Computed values

MACE-MPA-0 (machine-learned potential) predicts that CdMgSSe (P3m1, #156) (under biaxial strain of +0.5% in the (11-20) plane) has a strain-induced change in total energy of 0.280 meV/atom and an average in-plane normal stress (+ tensile, − compressive) of 0.339 GPa.
MACE-MPA-0 (machine-learned potential) gives CoNi2Cu3Sn2 (Pm) (+3% uniaxial strain along [100], other dimensions held) a strain-induced change in total energy of 7.048 meV/atom and an applied uniaxial stress (σ > 0 for tension) of 5.303 GPa.
PBEsol gives Co6ZrSiGe5 (P6mm) (-1.5% biaxial strain in the (0001) plane) a strain-induced change in total energy of 7.230 meV/atom and an average in-plane normal stress (+ tensile, − compressive) of -6.126 GPa.
PET-MAD-S 1.6 (machine-learned potential) gives W2MoO9 (Cmmm) (+1.5% shear strain between [001] and [010]) a strain-induced change in total energy of 0.641 meV/atom and a stress in shear of 0.907 GPa.
PBE gives C₂Na₂Pd (P-3m1, #164) (under biaxial strain of +2% in the (0001) plane) a strain-induced change in total energy of 1.761 meV/atom and an average in-plane normal stress (+ tensile, − compressive) of 1.171 GPa.
rev-vdW-DF2 predicts that Ge₄SSeTe₂ (Pm, #6) (under biaxial strain of -2% in the (001) plane) has a strain-induced change in total energy of 6.278 meV/atom and an average in-plane normal stress (+ tensile, − compressive) of -1.980 GPa.
SevenNet-l3i5+D3(BJ) (machine-learned potential) predicts that BiLaO₃ (R3c, #161) (+2% strain along the [0001] axis, no transverse cell relaxation) has a strain-induced change in total energy of 1.430 meV/atom and an applied uniaxial stress (σ > 0 for tension) of 1.360 GPa.
PBE predicts that a two-dimensional (2D) nanosheet of CdCl₄Zn (biaxial strain ε∥ = +0.5%) has a strain-induced change in total energy of 0.022 meV/atom and an avg. in-plane σ2D (tension > 0) of 0.232 N/m.
PET-MAD-S 1.6+D3(BJ) (machine-learned potential) gives 2H-CuInO₂ (under biaxial strain of +0.8% in the (11-20) plane) a strain-induced change in total energy of 1.476 meV/atom and an average in-plane normal stress (+ tensile, − compressive) of 2.165 GPa.
rigid-ion Morse (force field) gives MgO₆Zn₅ (Cm, #8) (under biaxial strain of -1.2% in the (001) plane) a strain-induced change in total energy of 1.961 meV/atom and an average in-plane normal stress (+ tensile, − compressive) of -2.294 GPa.
PBEsol predicts that Ru₂S₂SeSn (Pc, #7) (+3% strain along the [010] axis, no transverse cell relaxation) has a strain-induced change in total energy of 13.35 meV/atom and an applied uniaxial stress (σ > 0 for tension) of 8.056 GPa.
PBE predicts that cubic BaO₃Ti (Pm-3m, #221) (under biaxial strain of +0.75% in the (110) plane) has a strain-induced change in total energy of 1.555 meV/atom and an average in-plane normal stress (+ tensile, − compressive) of 2.499 GPa.
PET-OMat-S (machine-learned potential) gives Cd₂Hg₂S₃Se (P3m1, #156) (under biaxial strain of -2% in the (10-10) plane) a strain-induced change in total energy of 4.862 meV/atom and an average in-plane normal stress (+ tensile, − compressive) of -1.416 GPa.
PET-OMat-S (machine-learned potential) predicts that Ir2TlPb2 (P-3m1) (-1.2% uniaxial strain along [0001]) has a strain-induced change in total energy of 0.329 meV/atom and an applied uniaxial stress (σ > 0 for tension) of -0.361 GPa.
PBEsol gives a sheet of ZrSnTe4 (+0.8% biaxial strain in its plane) a strain-induced change in total energy of 1.021 meV/atom and an avg. in-plane σ2D (tension > 0) of 0.447 N/m.
PBE+D3 gives BiS2 (C2/m) (+2% biaxial strain in the (001) plane) a strain-induced change in total energy of 6.700 meV/atom and an average in-plane normal stress (+ tensile, − compressive) of 2.135 GPa.
rigid-ion Morse (force field) predicts that MgO₅Zn₄ (R3m, #160) (biaxially strained by -2.25% in the (0001) plane, cell otherwise fixed) has a strain-induced change in total energy of 13.10 meV/atom and an average in-plane normal stress (+ tensile, − compressive) of -8.369 GPa.
MACE-MPA-0 (machine-learned potential) predicts that C₄GeSi₃Sn₂ (R3m, #160) (under biaxial strain of +1% in the (0001) plane) has a strain-induced change in total energy of 2.001 meV/atom and an average in-plane normal stress (+ tensile, − compressive) of 2.143 GPa.
EAM (force field) gives MgAgCu (Imma) (+2% uniaxial strain along [010], other dimensions held) a strain-induced change in total energy of 2.438 meV/atom and an applied uniaxial stress (σ > 0 for tension) of 2.179 GPa.
PET-OMat-S (machine-learned potential) predicts that SnWO5 (Pmn21) (-3.6% uniaxial strain along [001], other dimensions held) (remark: doubtful) has a strain-induced change in total energy of 13.60 meV/atom and an applied uniaxial stress (σ > 0 for tension) of -8.743 GPa.
PBE gives Tl3NbSe4 (I-43m) (-1% biaxial strain in the (110) plane) a strain-induced change in total energy of 0.579 meV/atom and an average in-plane normal stress (+ tensile, − compressive) of -0.256 GPa.
MACE-MPA-0 (machine-learned potential) predicts that Mg2GaAl3O8 (C2/m) (-0.8% biaxial strain in the (100) plane) has a strain-induced change in total energy of 1.249 meV/atom and an average in-plane normal stress (+ tensile, − compressive) of -2.557 GPa.
PBEsol predicts that BiNaS₂ (R-3m, #166) (under biaxial strain of +0.8% in the (0001) plane) has a strain-induced change in total energy of 0.810 meV/atom and an average in-plane normal stress (+ tensile, − compressive) of 0.758 GPa.
PET-OMat-S+D3(BJ) (machine-learned potential) gives GeN₈Si₅ (Pm, #6) (+6.75% shear deformation between [010] and [001]) a strain-induced change in total energy of 13.93 meV/atom and a stress in shear of 6.280 GPa.